{"formula": "Be₇Te₅Se₂", "sg": "P2₁", "xc": "HSE06 hybrid DFT", "calculated energy band gap [eV]": 3.2}